Compound, System, Theory, Remark, "Adsorption energy before reaction, E(adsorbed) − E(separated) [eV]", "Overall reaction energy, from the separated reactants to the product [eV]"
otherwise H-covered Si(001)-2×1, "reaction SiH3CH3(g) → SiH3* + CH3* (dissociative adsorption) at the two atoms of one dimer (bare Si and bare Si), 2.36 nm² cell", rev-vdW-DF2//r2SCAN+rVV10, not checked against measurements, -0.46, -2.18